DFT-HSE06 gives a Fe_i center in zinc-blende BN (in the q = +2 charge state) (remark: from a small supercell, whose images affect the defect strongly) a separation between the iron atom and each of its 4 nearest boron atoms of 1.80 angstrom, a separation between the iron atom and each of its 3 nearest nitrogen atoms of 1.88 angstrom and a 4th to 6th shortest Fe–N interatomic distance of 1.90 angstrom.